With r2SCAN+D3(BJ), we obtain for C27H20OS2 (space group P-1) a formation enthalpy of -0.1 eV per atom.
Calculations on YFeIrSi2 (space group I-4m2) with DFT-r2SCAN yield a formation enthalpy of -0.9 eV per atom.
With DFT-r2SCAN, we obtain for Ru2Co3Si10 (space group R-3m) a formation enthalpy of -0.4 eV per atom.
With PET-OMat-S (machine-learned potential), we obtain for Ge7Si4C3 (space group R3m) a formation enthalpy of 0.4 eV per atom.
Calculations on Ge3SiC6 (space group R3m) with revTPSS (remark: doubtful: it includes the strain energy of another functional's geometry) yield a formation enthalpy of 0.8 eV per atom.
Calculations on Hf3CoNi2Si3 (space group P3m1) with DFT-r2SCAN yield a formation enthalpy of -0.5 eV per atom.
With OFR2, we obtain for LaCu3P2 (space group P-3m1) (remark: doubtful: it includes the strain energy of another functional's geometry) a formation enthalpy of -0.6 eV per atom.
With PET-OMAD-S (machine-learned potential), we obtain for Pb4MgSe4Te (space group R3m) a formation enthalpy of -0.6 eV per atom.
With DFT-r2SCAN, we obtain for Cs2KRuC6N6 (space group Fm-3m) a formation enthalpy of -0.2 eV per atom.
Calculations on Au8AgSn2 (space group C2/m) with BLYP (remark: doubtful: it includes the strain energy of another functional's geometry) yield a formation enthalpy of 0.2 eV per atom.
With DFT-HSE06, we obtain for Hf5FeZn4 (space group P4/mmm) (remark: doubtful: it includes the strain energy of another functional's geometry) a formation enthalpy of -0.1 eV per atom.
With MS2, we obtain for Zr2MoGe2 (space group P4/mbm) (remark: doubtful: it includes the strain energy of another functional's geometry) a formation enthalpy of -0.8 eV per atom.